{"formula": "Ti4CrMoN6", "sg": "C2/m", "xc": "DFT (r2SCAN)", "remark": "doubtful: it includes the strain energy of another functional's geometry", "energy relative to the composition-weighted average of Ti2CrN3 and Ti2MoN3 in their Immm forms [meV per atom]": -1.952}